Within transition-state theory on r2SCAN+rVV10, the reaction O-Ni(iPr-amd)* + H2O + H2O → O-Ni(OH)* + HiPr-amd + H2O (co-reactant's ligand exchange; following O-H* + Ni(iPr-amd)2 → O-Ni(iPr-amd)* + HiPr-amd; the grafted Ni is bonded to one O and one OH of the surface; iPr-amd = N,N'-diisopropylacetamidinato) on α-cristobalite SiO2(101) with 4.9 single silanols per nm² (1.63 nm² cell) (remark: this method missed its lab check on barriers; a higher saddle may lie on the way; a spin crossing wasn't calculated; the products lie above the transition state; the reference surface isn't in its lowest form; the reference surface relaxed to a lower form) is found to have a lg(k/s⁻¹), adsorbed state → TS, at 100 °C of 5.9, a lg(k/s⁻¹), adsorbed state → TS, at 200 °C of 7.4, a lg(k/s⁻¹), adsorbed state → TS, at 300 °C of 8.5 and a lg(k/s⁻¹), adsorbed state → TS, at 400 °C of 9.2.